Calculated properties

MgNi6Zn5 (#71) | r2SCAN | mean Bader basin volume (Mg) 4.9 Å³ | mean Bader basin volume (Ni) 13.1 Å³ | mean Bader basin volume (Zn) 11.7 Å³
Ca2RuZn2 (#71) | r2SCAN | mean Bader basin volume (Ca) 15.0 Å³ | mean Bader basin volume (Ru) 32.1 Å³ | mean Bader basin volume (Zn) 22.8 Å³